Relaxed structures from a DFT study of Co on Si's site at the 90° Shockley partial in Si (Fd-3m)

They can include metastable forms and reference structures, such as a clean host or a free molecule. Learned potentials proposed many of the starting structures, and made any amorphous part.

The defect in the dipole's cell (CoSi575, charge +1, net moment 1.5 μB), relaxed in r2SCAN:
576
Lattice="18.8602 -18.9094 0.0129 21.0645 18.9094 -0.0214 0 0 15.3992" pbc="T T T"
Si 19.637 -16.149 0.027
Si 21.828 -15.348 0.024
Si 15.061 -13.004 0.021
Si 21.737 -12.989 0.015
Si 17.284 -12.208 0.02
Si 23.925 -12.158 0.01
Si 10.549 -9.871 0.019
Si 17.257 -9.84 0.013
Si 23.903 -9.812 0.003
Si 19.484 -9.054 0.009
Si 19.519 -6.691 0.008
Si 8.26 -5.888 0.013
Si 15.069 -5.897 0.004
Si 21.748 -5.902 0.001
Si 34.777 -3.607 0.012
Si 8.184 -3.514 0.002
Si 15.169 -3.53 0.002
Si 21.859 -3.541 0.001
Si 3.678 -2.761 0.026
Si 17.443 -2.756 0
Si 30.595 -2.636 0.043
Si 17.745 -0.405 0.009
Si 36.629 -0.419 0.025
Si 34.365 0.342 0.017
Si 1.076 0.395 0.044
Si 20.265 2.748 0.001
Si 33.995 2.7 0.03
Si 7.339 2.789 0.003
Si 13.745 2.895 0.013
Si 29.347 3.402 0.046
Si 22.516 3.54 0
Si 36.211 3.538 0.014
Si 15.954 3.608 0.002
Si 29.371 5.807 0.024
Si 16.014 5.945 0.005
Si 22.621 5.9 0.001
Si 31.61 6.636 0.006
Si 18.226 6.712 -0.001
Si 24.866 6.671 0.004
Si 24.895 9.04 0.004
Si 18.246 9.06 0.005
Si 13.842 9.841 0.018
Si 20.455 9.848 -0.001
Si 27.131 9.819 0.016
Si 13.81 12.179 0.048
Si 20.419 12.206 0.001
Si 27.105 12.197 0.005
Si 16.005 12.962 0.003
Si 22.631 12.991 0
Si 22.532 15.351 0.002
Si 18.085 16.136 0.009
Si 3.343 -0.401 0.089
Si 7.629 0.426 0.076
Si 13.35 0.613 0.26
Co 31.284 -0.493 0.633
Si 11.136 0.616 1.254
Si 11.719 -3.427 1.806
Si 27.772 -0.468 1.848
Si 23.34 0.385 1.848
Si 10.578 2.867 1.758
Si 18.419 -12.988 1.942
Si 25.024 -12.957 1.921
Si 13.902 -12.248 1.946
Si 20.628 -12.198 1.937
Si 13.895 -9.858 1.933
Si 20.597 -9.84 1.931
Si 27.189 -9.811 1.899
Si 16.134 -9.06 1.94
Si 29.406 -9.079 1.914
Si 9.432 -9.047 1.946
Si 22.807 -9.041 1.929
Si 29.399 -6.754 1.914
Si 16.168 -6.683 1.94
Si 22.84 -6.689 1.924
Si 9.436 -6.641 1.933
Si 18.415 -5.905 1.933
Si 25.057 -5.908 1.913
Si 11.687 -5.827 1.87
Si 25.158 -3.557 1.909
Si 18.522 -3.54 1.935
Si 20.774 -2.751 1.921
Si 27.383 -2.798 1.929
Si 14.057 -2.702 1.906
Si 33.237 -0.554 1.906
Si 21.062 -0.399 1.905
Si 37.694 0.404 1.934
Si 23.631 2.736 1.911
Si 4.075 2.76 1.938
Si 16.968 2.758 1.931
Si 32.756 3.407 1.947
Si 19.195 3.546 1.927
Si 25.926 3.479 1.907
Si 6.228 3.608 1.906
Si 12.712 3.731 1.917
Si 32.73 5.813 1.932
Si 19.298 5.903 1.925
Si 25.995 5.858 1.917
Si 12.733 6.039 1.925
Si 14.947 6.747 1.928
Si 21.523 6.695 1.924
Si 8.343 6.773 1.857
Si 28.271 9.018 1.938
Si 14.948 9.077 1.937
Si 21.556 9.056 1.926
Si 23.782 9.841 1.926
Si 17.15 9.852 1.927
Si 17.111 12.197 1.93
Si 23.756 12.207 1.927
Si 19.306 12.99 1.927
Si 25.98 13.002 1.929
Si 19.202 15.342 1.927
Si 21.392 16.142 1.924
Si 21.069 18.501 1.935
Si 16.316 -16.144 1.953
Si 18.521 -15.346 1.952
Si 31.565 -5.918 1.974
Si 31.525 -3.553 2.016
Si 4.832 -3.539 1.954
Si 33.728 -2.842 1.966
Si 7.057 -2.709 1.96
Si 14.53 -0.373 2.006
Si 4.475 0.412 2.008
Si 16.749 0.402 1.955
Si 30.457 2.587 1.993
Si 28.257 6.614 1.957
Si 6.788 -0.343 2.11
Si 30.048 0.215 2.364
Si 11.233 -0.343 3.462
Si 26.598 0.348 3.722
Si 9.469 3.684 3.693
Si 26.09 -9.068 3.832
Si 26.095 -6.74 3.841
Si 12.792 -6.632 3.826
Si 28.311 -6.036 3.844
Si 21.751 -5.901 3.847
Si 21.861 -3.545 3.839
Si 24.092 -2.758 3.829
Si 10.659 -2.65 3.754
Si 24.354 -0.408 3.789
Si 36.604 -0.409 3.834
Si 34.321 0.374 3.781
Si 20.277 2.748 3.847
Si 13.685 2.783 3.823
Si 22.529 3.537 3.834
Si 22.632 5.902 3.842
Si 9.449 6.01 3.76
Si 18.208 6.689 3.847
Si 24.88 6.676 3.837
Si 11.642 6.78 3.844
Si 18.236 9.041 3.847
Si 11.635 9.102 3.847
Si 24.913 9.054 3.844
Si 27.148 12.246 3.849
Si 22.621 12.983 3.849
Si 22.515 15.341 3.848
Si 19.642 -16.146 3.877
Si 21.831 -15.344 3.874
Si 15.071 -13 3.867
Si 21.731 -12.992 3.863
Si 17.293 -12.207 3.867
Si 23.926 -12.195 3.855
Si 10.548 -9.872 3.868
Si 17.265 -9.842 3.86
Si 23.89 -9.85 3.851
Si 19.49 -9.056 3.856
Si 12.776 -9.032 3.85
Si 19.525 -6.695 3.852
Si 15.054 -5.87 3.863
Si 8.323 -5.808 3.866
Si 28.336 -3.73 3.852
Si 34.808 -3.606 3.891
Si 15.128 -3.492 3.867
Si 8.31 -3.392 3.857
Si 3.654 -2.769 3.87
Si 17.422 -2.742 3.86
Si 3.328 -0.408 3.877
Si 17.728 -0.391 3.915
Si 1.093 0.402 3.859
Si 13.431 0.425 3.898
Si 20.002 0.395 3.859
Si 27.013 2.68 3.857
Si 34 2.729 3.858
Si 7.294 2.892 3.857
Si 29.358 3.368 3.949
Si 36.222 3.546 3.853
Si 15.901 3.556 3.85
Si 29.372 5.787 3.899
Si 15.991 5.91 3.851
Si 31.611 6.634 3.861
Si 20.445 9.837 3.85
Si 13.844 9.854 3.853
Si 27.153 9.852 3.853
Si 13.819 12.19 3.868
Si 20.412 12.195 3.851
Si 16.016 12.963 3.863
Si 18.104 16.148 3.852
Si 30.465 -2.853 4.016
Si 7.699 0.601 4.126
Si 29.925 -0.618 4.603
Si 9.904 0.605 5.125
Si 27.699 -0.613 5.53
Si 10.445 2.851 5.626
Si 11.709 -3.436 5.74
Si 23.332 0.398 5.737
Si 37.717 0.402 5.749
Si 12.658 3.586 5.749
Si 8.356 6.748 5.71
Si 16.303 -16.15 5.805
Si 18.512 -15.355 5.803
Si 18.413 -12.994 5.796
Si 25.021 -12.946 5.794
Si 13.942 -12.203 5.792
Si 20.622 -12.207 5.79
Si 13.915 -9.828 5.775
Si 20.587 -9.85 5.785
Si 27.193 -9.828 5.753
Si 9.429 -9.051 5.792
Si 22.795 -9.059 5.775
Si 29.4 -9.063 5.785
Si 16.151 -9.046 5.783
Si 16.182 -6.678 5.777
Si 22.818 -6.712 5.775
Si 29.399 -6.741 5.79
Si 9.433 -6.649 5.789
Si 31.603 -5.995 5.828
Si 18.426 -5.904 5.776
Si 25.028 -5.943 5.765
Si 11.68 -5.833 5.765
Si 4.816 -3.556 5.786
Si 25.092 -3.607 5.766
Si 18.537 -3.543 5.772
Si 27.3 -2.896 5.755
Si 33.712 -2.79 5.8
Si 7.026 -2.711 5.774
Si 14.018 -2.695 5.815
Si 20.789 -2.75 5.765
Si 21.084 -0.4 5.769
Si 33.445 -0.425 5.774
Si 4.312 0.404 5.831
Si 16.591 0.408 5.838
Si 23.613 2.749 5.765
Si 4.076 2.77 5.788
Si 16.955 2.752 5.778
Si 19.191 3.538 5.768
Si 25.889 3.516 5.76
Si 32.863 3.517 5.807
Si 6.235 3.627 5.802
Si 12.702 5.932 5.754
Si 19.296 5.899 5.771
Si 25.979 5.883 5.769
Si 32.785 5.887 5.786
Si 28.238 6.643 5.794
Si 14.911 6.709 5.77
Si 21.525 6.686 5.767
Si 21.556 9.048 5.772
Si 28.263 9.034 5.78
Si 14.928 9.054 5.777
Si 17.143 9.818 5.773
Si 23.782 9.829 5.77
Si 17.117 12.16 5.773
Si 23.751 12.196 5.771
Si 19.305 12.986 5.775
Si 25.973 12.988 5.773
Si 19.212 15.344 5.776
Si 21.404 16.144 5.777
Si 21.112 18.509 5.769
Si 31.584 -3.674 5.879
Si 6.522 -0.377 5.887
Si 14.268 -0.334 5.943
Si 30.645 2.673 5.892
Si 31.264 0.377 6.21
Si 9.81 -0.375 7.312
Si 26.757 0.335 7.522
Si 10.407 -2.683 7.598
Si 24.445 -0.409 7.625
Si 9.463 3.673 7.586
Si 9.44 5.996 7.637
Si 19.639 -16.15 7.73
Si 21.829 -15.35 7.726
Si 15.07 -12.994 7.723
Si 21.736 -12.991 7.716
Si 17.291 -12.202 7.722
Si 23.922 -12.163 7.711
Si 10.548 -9.865 7.721
Si 17.261 -9.836 7.714
Si 23.897 -9.82 7.704
Si 12.784 -9.052 7.701
Si 19.486 -9.052 7.709
Si 26.105 -9.039 7.678
Si 12.814 -6.667 7.676
Si 19.518 -6.69 7.707
Si 26.127 -6.699 7.69
Si 8.259 -5.887 7.713
Si 15.07 -5.896 7.704
Si 21.745 -5.901 7.7
Si 28.34 -5.933 7.709
Si 28.385 -3.588 7.715
Si 34.81 -3.634 7.696
Si 8.182 -3.513 7.702
Si 15.17 -3.529 7.701
Si 21.852 -3.541 7.698
Si 3.68 -2.762 7.727
Si 17.444 -2.754 7.697
Si 24.086 -2.753 7.686
Si 17.747 -0.404 7.702
Si 36.728 -0.411 7.698
Si 19.989 0.397 7.676
Si 34.521 0.372 7.669
Si 20.265 2.749 7.696
Si 27.024 2.693 7.658
Si 34.017 2.708 7.735
Si 7.337 2.787 7.703
Si 13.745 2.896 7.711
Si 29.331 3.433 7.738
Si 22.516 3.54 7.691
Si 15.953 3.612 7.698
Si 36.226 3.55 7.72
Si 29.362 5.827 7.717
Si 22.621 5.9 7.696
Si 16.012 5.95 7.698
Si 31.608 6.644 7.707
Si 11.645 6.739 7.676
Si 18.227 6.71 7.697
Si 24.866 6.671 7.697
Si 24.895 9.04 7.7
Si 11.642 9.06 7.681
Si 18.247 9.057 7.701
Si 13.849 9.824 7.713
Si 20.456 9.846 7.697
Si 27.132 9.816 7.71
Si 13.828 12.154 7.74
Si 20.421 12.203 7.7
Si 27.104 12.195 7.702
Si 16.022 12.94 7.692
Si 22.632 12.99 7.699
Si 22.534 15.35 7.702
Si 18.107 16.134 7.702
Si 30.598 -2.853 7.833
Si 3.347 -0.402 7.794
Si 1.084 0.395 7.755
Si 7.624 0.424 7.777
Si 13.352 0.613 7.959
Si 31.15 -0.618 8.369
Si 11.137 0.614 8.953
Si 33.332 -0.612 9.416
Si 11.72 -3.426 9.506
Si 23.31 0.391 9.548
Si 10.579 2.866 9.458
Si 18.418 -12.99 9.644
Si 25.021 -12.963 9.622
Si 13.893 -12.257 9.645
Si 20.626 -12.201 9.639
Si 13.891 -9.864 9.633
Si 20.594 -9.843 9.632
Si 27.184 -9.823 9.599
Si 16.13 -9.064 9.64
Si 29.403 -9.1 9.615
Si 9.43 -9.045 9.647
Si 22.802 -9.044 9.629
Si 29.397 -6.782 9.617
Si 16.165 -6.686 9.64
Si 22.831 -6.693 9.624
Si 9.435 -6.64 9.633
Si 18.411 -5.907 9.633
Si 25.046 -5.911 9.613
Si 11.687 -5.826 9.571
Si 25.136 -3.559 9.613
Si 18.517 -3.542 9.634
Si 33.748 -2.903 9.637
Si 20.768 -2.751 9.62
Si 27.351 -2.788 9.636
Si 14.059 -2.701 9.605
Si 21.044 -0.398 9.603
Si 27.594 -0.429 9.555
Si 23.62 2.74 9.609
Si 4.072 2.757 9.641
Si 16.969 2.761 9.629
Si 32.728 3.382 9.644
Si 19.198 3.545 9.626
Si 25.911 3.491 9.603
Si 6.226 3.604 9.607
Si 12.713 3.729 9.617
Si 32.717 5.798 9.629
Si 19.299 5.903 9.625
Si 25.987 5.866 9.615
Si 12.735 6.037 9.625
Si 14.949 6.741 9.628
Si 21.525 6.693 9.623
Si 8.34 6.764 9.558
Si 28.267 9.022 9.638
Si 14.952 9.069 9.638
Si 21.556 9.055 9.626
Si 17.154 9.846 9.627
Si 23.782 9.839 9.625
Si 17.117 12.189 9.63
Si 23.754 12.206 9.628
Si 19.31 12.987 9.627
Si 25.98 12.999 9.629
Si 19.208 15.339 9.627
Si 21.396 16.14 9.627
Si 21.072 18.499 9.649
Si 16.318 -16.148 9.659
Si 18.521 -15.348 9.655
Si 31.593 -6.023 9.7
Si 4.831 -3.541 9.656
Si 7.055 -2.71 9.661
Si 14.535 -0.372 9.705
Si 4.47 0.408 9.716
Si 16.755 0.404 9.653
Si 37.698 0.4 9.653
Si 30.377 2.649 9.723
Si 28.25 6.622 9.658
Si 31.575 -3.704 9.754
Si 6.785 -0.344 9.814
Si 29.785 0.346 9.969
Si 11.236 -0.343 11.162
Si 34.219 0.324 11.446
Si 26.499 0.373 11.447
Si 9.469 3.681 11.393
Si 26.085 -9.074 11.53
Si 26.087 -6.748 11.537
Si 12.791 -6.635 11.526
Si 28.301 -6.048 11.535
Si 21.742 -5.906 11.548
Si 28.322 -3.744 11.538
Si 21.846 -3.55 11.541
Si 24.071 -2.759 11.532
Si 10.659 -2.65 11.454
Si 24.288 -0.404 11.506
Si 36.538 -0.421 11.521
Si 20.276 2.748 11.55
Si 33.972 2.692 11.547
Si 13.687 2.783 11.524
Si 22.528 3.537 11.54
Si 36.198 3.524 11.55
Si 22.631 5.902 11.545
Si 9.449 6.006 11.46
Si 18.209 6.69 11.55
Si 24.879 6.677 11.543
Si 11.642 6.772 11.546
Si 11.637 9.092 11.549
Si 24.912 9.054 11.547
Si 19.639 -16.15 11.581
Si 21.829 -15.348 11.576
Si 15.056 -13.018 11.566
Si 21.729 -12.995 11.564
Si 17.281 -12.219 11.566
Si 23.923 -12.199 11.556
Si 10.545 -9.878 11.567
Si 17.258 -9.852 11.56
Si 23.885 -9.855 11.551
Si 19.483 -9.063 11.556
Si 12.773 -9.036 11.55
Si 19.518 -6.701 11.553
Si 15.053 -5.872 11.563
Si 8.322 -5.808 11.567
Si 34.813 -3.617 11.586
Si 15.128 -3.493 11.568
Si 8.31 -3.392 11.558
Si 3.652 -2.771 11.573
Si 17.422 -2.742 11.561
Si 3.319 -0.411 11.588
Si 17.729 -0.391 11.618
Si 1.079 0.397 11.579
Si 13.434 0.425 11.598
Si 20.003 0.395 11.568
Si 26.979 2.697 11.562
Si 7.295 2.89 11.558
Si 15.904 3.556 11.551
Si 29.353 5.808 11.614
Si 15.993 5.91 11.555
Si 31.602 6.625 11.561
Si 18.235 9.043 11.553
Si 13.854 9.821 11.57
Si 20.445 9.837 11.552
Si 27.152 9.851 11.557
Si 13.837 12.144 11.598
Si 20.41 12.195 11.555
Si 27.147 12.245 11.55
Si 16.019 12.953 11.563
Si 22.619 12.982 11.552
Si 22.512 15.34 11.554
Si 18.103 16.145 11.55
Si 30.46 -2.892 11.671
Si 29.314 3.406 11.676
Si 7.702 0.599 11.827
Si 29.877 -0.644 12.126
Si 9.907 0.605 12.824
Si 27.688 -0.619 13.175
Si 10.446 2.85 13.326
Si 11.71 -3.436 13.439
Si 27.29 -2.898 13.437
Si 8.355 6.747 13.41
Si 16.286 -16.16 13.501
Si 18.499 -15.363 13.502
Si 18.405 -13.002 13.494
Si 25.021 -12.946 13.494
Si 13.923 -12.226 13.489
Si 20.616 -12.212 13.49
Si 20.583 -9.854 13.484
Si 13.906 -9.844 13.473
Si 27.192 -9.829 13.452
Si 9.429 -9.053 13.493
Si 16.142 -9.056 13.482
Si 22.792 -9.062 13.475
Si 29.398 -9.066 13.483
Si 9.434 -6.65 13.488
Si 16.177 -6.686 13.477
Si 22.814 -6.715 13.474
Si 29.394 -6.744 13.483
Si 31.592 -5.992 13.528
Si 18.422 -5.908 13.477
Si 25.024 -5.944 13.461
Si 11.68 -5.834 13.464
Si 4.817 -3.556 13.487
Si 25.084 -3.609 13.46
Si 18.533 -3.547 13.475
Si 20.785 -2.752 13.472
Si 33.693 -2.81 13.485
Si 7.027 -2.712 13.474
Si 14.018 -2.696 13.516
Si 33.338 -0.468 13.477
Si 21.079 -0.402 13.487
Si 4.316 0.404 13.532
Si 16.592 0.408 13.541
Si 23.324 0.398 13.47
Si 37.636 0.384 13.462
Si 23.608 2.749 13.475
Si 4.077 2.77 13.488
Si 16.956 2.752 13.48
Si 19.192 3.538 13.471
Si 25.883 3.516 13.478
Si 32.823 3.465 13.499
Si 6.236 3.627 13.502
Si 12.659 3.585 13.45
Si 12.702 5.93 13.457
Si 19.297 5.899 13.474
Si 25.977 5.884 13.478
Si 32.763 5.85 13.481
Si 28.234 6.649 13.512
Si 14.914 6.702 13.479
Si 21.525 6.686 13.47
Si 14.932 9.044 13.495
Si 21.556 9.048 13.474
Si 28.261 9.038 13.489
Si 17.14 9.825 13.479
Si 23.782 9.829 13.473
Si 17.109 12.17 13.485
Si 23.751 12.196 13.473
Si 19.299 12.989 13.479
Si 25.973 12.987 13.474
Si 19.201 15.348 13.482
Si 21.393 16.145 13.481
Si 21.063 18.505 13.478
Si 31.553 -3.666 13.568
Si 6.525 -0.377 13.588
Si 14.269 -0.334 13.644
Si 30.595 2.602 13.587
Si 31.106 0.23 13.858
Si 9.813 -0.375 15.011
Si 26.84 0.309 15.232
Si 10.408 -2.684 15.297
Si 24.494 -0.414 15.335
Si 9.465 3.675 15.285
Si 9.44 5.999 15.337
Si 12.783 -9.056 15.4
Si 26.113 -9.025 15.376
Si 12.814 -6.669 15.375
Si 26.139 -6.68 15.384
Si 28.357 -5.904 15.397
Si 28.424 -3.545 15.386
Si 24.096 -2.753 15.387
Si 19.986 0.397 15.388
Si 27.039 2.675 15.364
Si 11.645 6.743 15.377
Si 11.64 9.067 15.382
